DFT results

At the BSE on r2SCAN level, protactinium pentachloride in C2/c shows a linear dichroism at the Cl 1s absorption edge of 0.17 Mb and an energy of the first Cl K-edge peak below the conduction band minimum (BSE) of 1.5 eV.